SCAN+rVV10 gives Rb2TiF5 (Immm) (remark: doubtful: the run may have ended in a false, metastable or unconverged electronic or spin state) a density of electronic states g(E) within roughly 0.2 eV on either side of the Fermi level of 0.347 states/eV per atom, a spin polarization near the Fermi level of 100 % and a largest local magnetic moment (spin contribution) of 0.913 μ_B.
r2SCAN-L gives CaAg2Ga (R-3m) a density of electronic states g(E) within roughly 0.2 eV on either side of the Fermi level of 0.384 states/eV per atom and an average vF of 8.290 10⁵ m/s.
r2SCAN gives a (100)-cut slab of AgPdF4 (thickness ≈ 11 Å, indexed as {110} in the underlying tetragonal cell, Br substituted for the outermost F) a density of electronic states g(E) within roughly 0.2 eV on either side of the Fermi level of 0.413 states/eV per atom.
PBEsol gives Ag5Se4 (I4/m) a density of electronic states g(E) within roughly 0.2 eV on either side of the Fermi level of 0.472 states/eV per atom, a Voigt–Reuss–Hill shear modulus of 5.93 GPa, a modulus of elasticity (Hill average) of 17.12 GPa, a C11 of 56.25 GPa, a C12 of 46.29 GPa and a C13 of 47.08 GPa.
PBEsol gives monoclinic Ag2La2O5 (C2/m) a density of electronic states g(E) within roughly 0.2 eV on either side of the Fermi level of 0.280 states/eV per atom, a Voigt–Reuss–Hill shear modulus of 40.69 GPa, a modulus of elasticity (Hill average) of 108.7 GPa, a ν_VRH of 0.336, a longitudinal sound velocity vl (polycrystalline) of 4.810 km s⁻¹ and a polycrystalline transverse sound velocity of 2.389 km s⁻¹.
r2SCAN gives the (100) surface of tetragonal Pd8Mg (I4/mmm) (12.4-Å-thick slab) a density of electronic states g(E) within roughly 0.2 eV on either side of the Fermi level of 1.302 states/eV per atom.
HSE06 gives the (110) surface of tetragonal MoNb5 (P4/mmm) (4.6-Å-thick slab) (remark: doubtful) a density of electronic states g(E) within roughly 0.2 eV on either side of the Fermi level of 0.856 states/eV per atom.
PBEsol predicts that the (001) surface of NiAl12 (Im-3) (11.2 Å film) (remark: doubtful) has a density of electronic states g(E) within roughly 0.2 eV on either side of the Fermi level of 0.400 states/eV per atom.